DFT results

Calculations on the neutral V(Mg) defect (11-fold site) in BaMg₆Zn₄ intermetallic [P6̄m2, No. 187] (33-atom cell, μi = μi(pure element)) with OFR2 (remark: doubtful: it includes the strain energy of another functional's geometry) yield a defect formation energy of 1.37 eV.
With r²SCAN, we obtain for the neutral V(Zn) defect (site 2 of 2) in MgRh₄Zn₃ intermetallic [R3̄m, No. 166] (32-atom cell, μi = μi(pure element)) a defect formation energy of 3.27 eV.
Calculations on the neutral V(Ge) defect in Cs₂GeAs₂ [Ibam, No. 72] (30-atom cell, μi = μi(pure element)) with GGA-PBEsol yield a defect formation energy of 3.65 eV.
With SevenNet-l3i5 (machine-learned potential), we obtain for the neutral V(Y) defect (site 2 of 3) in Y₅RhAu₄ intermetallic [P4/mmm, No. 123] (40-atom cell, μi = μi(pure element)) a defect formation energy of 2.00 eV.
Calculations on the neutral Auᵢ defect in YAu₂Ga₂ intermetallic [I4/mmm, No. 139] (25-atom cell, μi = μi(pure element)) with GGA-PBEsol yield a defect formation energy of 0.93 eV.
With r²SCAN, we obtain for the neutral P(Al) defect (site 1 of 4) in Al₇PSb₆ [I4̄m2, No. 119] (28-atom cell, μi = μi(pure element)) a defect formation energy of 2.18 eV.
Calculations on the neutral Srᵢ defect in strontium ruthenium cobalt oxide (SrRuCoO₆) [P312, No. 149] (27-atom cell, μi = μi(pure element)) with GGA-PBEsol (remark: doubtful) yield a defect formation energy of -3.35 eV.
With HSE, we obtain for the neutral V(Al) defect in LiTaCoAl intermetallic [F4̄3m, No. 216] (32-atom cell, μi = μi(pure element)) (remark: doubtful: it includes the strain energy of another functional's geometry) a defect formation energy of 5.35 eV.
Calculations on the neutral V(Cu) defect in Hf₄CuZn intermetallic [P4/mcc, No. 124] (24-atom cell, μi = μi(pure element)) with MACE-MPA-0 (machine-learned potential) yield a defect formation energy of 1.42 eV.
With r2SCAN+rVV10, we obtain for a neutral Sc vacancy (next to 4 Cu, 3 Ru, 6 Sc and 1 Zn) in Sc4RuCu2Zn [R-3m] (32-atom cell, from the pure elements) a defect formation energy of 3.19 eV.
With LDA, we obtain for the neutral Hᵢ defect in Ti₂PBi [P6₃/mmc, No. 194] (32-atom cell, μi = μi(pure element)) (remark: doubtful: it includes the strain energy of another functional's geometry) a defect formation energy of 0.35 eV.
With PET-OMAD-S (machine-learned potential), we obtain for the neutral V(Ti) defect in scandium titanium platinum nitride (ScTi₂PtN) [I4/mcm, No. 140] (30-atom cell, μi = μi(pure element)) a defect formation energy of 3.35 eV.
Calculations on the neutral Oᵢ defect in Rb₃PoH [R3̄m, No. 166] (35-atom cell, μi = μi(pure element)) with GGA-PBEsol yield a defect formation energy of -0.39 eV.
Calculations on the neutral Pt(Ni) defect (next to 4 Co, 4 Ni and 4 Pt) in Co₃Pt₂Ni₃ intermetallic [P4̄m2, No. 115] (32-atom cell, μi = μi(pure element)) with MACE-MPA-0 (machine-learned potential) yield a defect formation energy of 0.02 eV.
Calculations on the neutral V(Pt) defect (12-fold site) in CaMg₂Pt₉ intermetallic [R3̄m, No. 166] (36-atom cell, μi = μi(pure element)) with GGA-PBEsol (remark: doubtful: it relaxed to a cell whose proportions differ from the given one's by over 8%) yield a defect formation energy of 0.79 eV.
Calculations on the neutral Si(Ge) defect (site 2 of 6) in Ge₁₁Si [P1, No. 1] (36-atom simulation cell, Ge-rich chemical potentials) with r²SCAN yield a defect formation energy of -0.03 eV.
Calculations on the neutral Ga(Sc) defect (next to 3 N) in Sc₄Ga₂CN [P3̄m1, No. 164] (32-atom cell, μi = μi(pure element)) with r²SCAN yield a defect formation energy of 2.50 eV.
With GGA-PBEsol, we obtain for the neutral V(Se) defect in Li₂RaGeSe₄ [I4̄2m, No. 121] (32-atom cell, μi = μi(pure element)) a defect formation energy of 1.92 eV.
With TM, we obtain for the neutral V(S) defect (site 2 of 3) in In₂Ga₂S₅Se [C2, No. 5] (30-atom cell, μi = μi(pure element)) (remark: doubtful: it includes the strain energy of another functional's geometry) a defect formation energy of 3.06 eV.
With SOGGA, we obtain for a neutral Cl vacancy in CsClF2 [Pnnm] (32-atom cell, from the pure elements) (remark: doubtful: it includes the strain energy of another functional's geometry) a defect formation energy of 2.08 eV.
With SOGGA, we obtain for the neutral Hfᵢ defect in hafnium gallium carbide (Hf₅Ga₂C₃) [P1̄, No. 2] (30-atom cell, μi = μi(pure element)) (remark: doubtful: it includes the strain energy of another functional's geometry) a defect formation energy of 1.15 eV.
Calculations on a neutral Pt vacancy (next to 1 P) in Y2Pt6P [C2/m] (36-atom cell, from the pure elements) with PET-OMAD-S (machine-learned potential) yield a defect formation energy of 1.70 eV.
With r²SCAN, we obtain for the neutral V(N) defect (next to 6 Sc) in yttrium scandium nitride (YSc₇N₈) [Fm3̄m, No. 225] (32-atom cell, μi = μi(pure element)) (remark: doubtful) a defect formation energy of 3.83 eV.
With r²SCAN, we obtain for the neutral V(Ag) defect (site 2 of 3) in Ag₆Cu intermetallic [I4/mmm, No. 139] (35-atom simulation cell, Cu-rich chemical potentials) a defect formation energy of 0.87 eV.